Sr2In2Se5 [Ima2]
functional: mBEEF
remark: doubtful: it includes the strain energy of another functional's geometry
E<sub>f</sub>: -1.27 eV/atom

triiron tetraselenide [P6<sub>3</sub>/m, No. 176]
functional: PET-OMat-S (machine-learned potential)
E<sub>f</sub>: -0.17 eV/atom
experiment: Fe3Se4 (γ): formation enthalpy = -212.1 kJ/mol, or -0.314 eV/atom (298.15 K, direct synthesis calorimetry)